Lu + I dissociation channel of the isolated LuI molecule; r²SCAN-D4//ωB97X-D3(BJ) (remark: not checked against measurements; includes a large, rough spin-orbit shift; an atom's spin-orbit lowering may be too small); bond dissociation energy at 0 K 3.84 eV
gas-phase dissociation PhNHMe → C7H8N (SMILES C[N]c1ccccc1) + H, parent molecule: N-methylaniline; B2GP-PLYP-D3(BJ)//ωB97X-D3(BJ) (remark: not checked against measurements; spin-contaminated); bond dissociation energy at 0 K 3.86 eV
the gas-phase dissociation THF → C4H7O (SMILES [CH]1CCCO1) + H, parent molecule: tetrahydrofuran; PBE0-D3(BJ)//ωB97X-D3(BJ) (remark: not checked against measurements); bond dissociation energy at 0 K 3.76 eV
the gas-phase dissociation InFCl → InF + Cl; PBE0-D3(BJ)//ωB97X-D3(BJ) (remark: not checked against measurements); bond dissociation energy at 0 K 1.80 eV
gas-phase dissociation BCl2(OiPr) → BCl2 + OiPr; ωB97M-V//ωB97X-D3(BJ) (remark: not checked against measurements); bond dissociation energy at 0 K 5.96 eV
the gas-phase dissociation LaH(NHMe)2 → LaH(NHMe) + NHMe; CCSD(T)//ωB97X-D3(BJ) (remark: not checked against measurements); bond dissociation energy at 0 K 3.79 eV
gas-phase dissociation HfCp2H2 → HfCp2H + H; r²SCAN-D4//ωB97X-D3(BJ) (remark: not checked against measurements); bond dissociation energy at 0 K 3.04 eV
the gas-phase dissociation Co(CO)(NO)(PH3) → Co(NO)(PH3) + CO; PBE0-D3(BJ)//ωB97X-D3(BJ) (remark: not checked against measurements); bond dissociation energy at 0 K 1.64 eV
the gas-phase dissociation AlBr2I → AlBr2 + I; ωB97M-V//ωB97X-D3(BJ) (remark: not checked against measurements); bond dissociation energy at 0 K 3.36 eV
the gas-phase dissociation HfMeCl → HfCl + CH3; r²SCAN-D4//ωB97X-D3(BJ) (remark: not checked against measurements); bond dissociation energy at 0 K 3.09 eV
the gas-phase dissociation Mn(OAc)2 → Mn(OAc) + OAc; PBE0-D3(BJ)//ωB97X-D3(BJ) (remark: not checked against measurements); bond dissociation energy at 0 K 4.61 eV
gas-phase homolysis Al(C3H5) → Al + C3H5• (allyl); r²SCAN-D4//ωB97X-D3(BJ) (remark: not checked against measurements); bond dissociation energy at 0 K 2.56 eV
the gas-phase dissociation AsCl2(NHMe) → AsCl(NHMe) + Cl; ωB97M-V//ωB97X-D3(BJ) (remark: not checked against measurements); bond dissociation energy at 0 K 3.34 eV
gas-phase dissociation Ga(OEt)2 → Ga(OEt) + OEt; r²SCAN-D4//ωB97X-D3(BJ) (remark: not checked against measurements; a structure keeps a stray imaginary mode); bond dissociation energy at 0 K 1.56 eV
unimolecular gas-phase decomposition of Fe(CO)3(OH2) to Fe(CO)3 + H2O; B2GP-PLYP-D3(BJ)//ωB97X-D3(BJ) (remark: not checked against measurements; spin-contaminated); bond dissociation energy at 0 K 0.31 eV
unimolecular gas-phase decomposition of RuH2(PF3)4 to RuH2(PF3)3 + PF3; r²SCAN-D4//ωB97X-D3(BJ) (remark: not checked against measurements); bond dissociation energy at 0 K 1.99 eV